crystal & symmetry & system & theory & remark & result & lab value \\
\hline
monoclinic Ag$_2$Al$_2$TeS$_3$ & C2, no. 5 & - & r2SCAN & - & volume 23.3 Å³ per atom & - \\
orthorhombic ordered Sn$_{0.5}$Ge$_{0.5}$O$_2$ & Cmmm, no. 65 & - & HSE06 & - & calculated least direct gap 3.06 eV; density 6.66 g/cm³; energy above competing phases 51 meV/atom & - \\
K2NiF4-type C2S & I4/mmm, no. 139 & - & r2SCAN & - & density 3.86 g/cm³; energy above competing phases 153 meV/atom; cohesive energy 6.06 eV/atom & Ca2SiO4 (II, orthorhombic): density 3.28 g/cm³ (298 K) \\
tetragonal copper aluminate & I4$_1$/amd, no. 141 & - & r2SCAN+U & - & bulk modulus 206 GPa & - \\
tetragonal BaMg$_2$Ga$_2$N$_4$ & P4/m, no. 83 & - & r2SCAN+U ΔSCF, scaled to measurement & - & estimated energy of Ce³⁺'s lowest 4f-5d absorption 2.26 eV & - \\
pyrochlore bismuth iridate & - & - & r2SCAN+rVV10 & - & formation energy -1.17 eV per atom & - \\
Si15CS32 & I-4 & - & B3LYP & - & net magnetic moment 0.00 μB per atom & - \\
zinc-blende table salt & - & - & r2SCAN & - & formation energy -1.99 eV per atom & NaCl (Fm-3m): formation enthalpy -411.4 kJ/mol (298 K) \\
monoclinic BiSc$_3$S$_6$ & P2$_1$/m, no. 11 & - & r2SCAN+rVV10 & - & formation energy -1.74 eV per atom & - \\
tetragonal Hf$_2$CoAl$_8$ & P4/mmm, no. 123 & - & r2SCAN & - & density 5.92 g/cm³; energy above competing phases 6 meV/atom; cohesive energy 4.63 eV/atom; states at Fermi level 0.29 per eV per atom & - \\
hexagonal Ca$_2$Zn$_6$Ge$_3$ & P$\bar{6}$2m, no. 189 & - & r2SCAN & - & density 5.59 g/cm³; energy above competing phases -7 meV/atom; cohesive energy 2.61 eV/atom; states at Fermi level 0.18 per eV per atom & - \\
CdIn4Sb4Se & R3m & interstitial H & a hydrogen-like model (on r2SCAN+rVV10's band mass) & a hydrogen-like estimate & defect's donor level by HSE06, below the conduction-band bottom 0.00 eV; defect's deepest level by HSE06, from the nearer band edge 0.00 eV & - \\